{"compound": "the reaction CH3CNCH3* → CH3CNCH2* + H* on Ni/Si-terminated NiSi(010) (axes b < a < c)", "method": "optB88-vdW//rev-vdW-DF2", "remark": "the same calculation in rev-vdW-DF2 missed its lab check", "transition-state energy relative to the adsorbed reactant [eV]": 0.93}
{"compound": "SiH2OC(CH3)(CHC(CH3)(O)) adsorbed on Ru(10-11)", "method": "rev-vdW-DF2", "remark": "some starts fell apart, so it may be short-lived", "q_ads (Bader) [e]": -0.66, "ΔΦ_ads at an area of 0.93 nm² per adsorbate [eV]": -0.91, "maximum harmonic vibrational wavenumber of the adsorbate [cm⁻¹]": 3039}
{"compound": "isolated Ta adatom at the A-type step (square microfacet) of Rh(111)", "method": "transition-state theory on PBEsol", "remark": "the same calculation in r2SCAN+rVV10 missed its lab check on barriers; the adatom is metastable, as it's lower once it enters or rearranges the surface", "adatom jump rate per path on the terrace at 25 °C [s⁻¹]": 240000, "adatom jump rate per path on the terrace at 100 °C [s⁻¹]": 6e+06, "adatom jump rate per path on the terrace at 250 °C [s⁻¹]": 2.4e+08, "adatom jump rate per path on the terrace at 400 °C [s⁻¹]": 1.9e+09}
{"compound": "substitutional Pb solute at the (221)[1-10] Σ9 symmetric tilt grain boundary of fcc Cu", "system": "0 K tensile test normal to the GB at fixed cross section, one Pb solute per 0.39 nm² of GB, bicrystal model with 80 sites, 5.1 Å smallest width and 12 Å GB spacing, elongation relative to the clean bicrystal, tension positive", "method": "RPBE", "remark": "not fully relaxed", "normal stress σn (ε = 18%) [GPa]": 5.4}
{"compound": "the transition state of the gas-phase ligand exchange B(CH3)3 + Si(CH3)3(N(CH3)2) → B(CH3)2(N(CH3)2) + Si(CH3)4", "system": "singlet path", "method": "ωB97X-D3(BJ)", "modulus of the imaginary frequency ω‡ [cm⁻¹]": 307, "internuclear distance R(B–Si) of the additional bond between the two reactant fragments [angstrom]": 2.56, "Mayer bond order of the additional B–Si bond between the two reactants": 0.15, "total Hirshfeld charge of the reactant 1 fragment [e]": -0.07}
{"compound": "amorphous Ga-Zn-O with Ga:Zn = 5:1", "system": "O atom (bonded to 3 Ga; 2.61 Å from the defect) at an O vacancy (charge +2; the missing O was bonded to 2 Ga and 1 Zn; nearest metals Ga at 2.1 Å, Ga at 2.5 Å, Zn at 2.6 Å, Ga at 2.9 Å and Ga at 3.3 Å)", "method": "r2SCAN", "remark": "such values missed their lab check; a learned potential made the glass; includes a lasting rearrangement of the glass", "¹⁷O quadrupolar coupling constant C_Q [MHz]": -4.57, "η (EFG)": 0.62}
{"compound": "fluorinated wurtzite ZnO(10-10), with 11.9 F per nm²", "system": "C atom (in C3H9Si; bonded to 3 H and Si; one of 3 alike) of reacted SiMe3Cl (split into C3H9Si (on F) and Cl (on Zn)), coverage 0.75 per nm²", "method": "HSE06 ΔSCF on r2SCAN+rVV10 geometries", "remark": "its lab check passed, but had no case like this; the surface is metastable, as it has a lower form; other products may be lower", "C 1s binding energy (referenced to the vacuum level of the adsorbate-free surface, calibrated to one measured line) [eV]": 290.08}
{"compound": "amorphous La2Si2O7", "system": "reaction Si-O + NH3 → Si-NH2 + H-O of one molecule with one Si-O bond, at one 1.63 Å bond picked for a low transition state, with the attacked Si bonded to 4 O, and the leaving O to 1 Si and 2 La at angles of 100° and 130° to the bond", "method": "PBE0-D3(BJ) on r2SCAN+rVV10 geometries", "remark": "a learned potential made the glass; the highest of 3 saddles", "calculated zone-center band gap of the transition-state supercell [eV]": 6.36}
{"compound": "Hf0.5Zr0.5O2 (polar orthorhombic, No. 29) doped with Ba and Nb on 6.25% and 12.5% of the cation sites respectively", "system": "unstressed, one Hf13Zr13Nb4Ba2O64 special quasi-random structure, single-domain, long axis labelled 1, positive 3 along the polarization relative to the fluorite parent phase", "method": "HSE06", "remark": "not checked against measurements", "piezo coefficient d33 [pm/V]": -3.7, "piezo coefficient d31 [pm/V]": -14.7, "piezo coefficient d32 [pm/V]": -3.9, "piezo coefficient d15 [pm/V]": -9.0, "piezo coefficient d24 [pm/V]": 4.5, "d33,f of a substrate-clamped film along the c axis [pm/V]": -6.90}
{"compound": "rearranged form of bare β-Si3N4(0001), after adsorbing 4.7 HF per nm²", "system": "removal of one surface atom as SiF4(g), 1.50 nm² cell", "method": "HSE06//r2SCAN+rVV10", "remark": "not checked against measurements; a rebuilt layer, which a real surface needn't reach; an upper bound", "ΔE_rem (minimum over sites found, any ligands supplied by the surface) [eV]": 8.83}
{"compound": "wurtzite gallium(III) nitride", "system": "Ca–H complex (Ca_Ga–H_i), in the q = 0 charge state", "method": "r2SCAN", "Bader charge on a single N atom at 0.6 Å from the defect centre [e]": -1.57, "Bader charge on a single Ga atom at 2.1 Å from the defect centre [e]": 1.60, "mean Bader charge per atom for 2 Ga atoms lying 2.2 Å from the defect center [e]": 1.59, "Bader charge on a single N atom at 3.1 Å from the defect centre [e]": -1.62, "Bader charge on a single N atom at 3.2 Å from the defect centre [e]": -1.67, "average Bader charge of 3 N atoms 3.3 Å from the defect center (lower-valued of 2 types at that distance) [e]": -1.65}
{"compound": "the reaction SiH3CH3* → CH3* + SiH3* on Ru/Si-terminated CsCl-type RuSi(110) precovered with 14.4 Si per nm²", "system": "0.97 nm² cell", "method": "RPBE//rev-vdW-DF2", "remark": "it binds differently on the clean surface", "transition-state energy relative to that on the clean surface, both referenced to the gas phase [eV]": 1.75}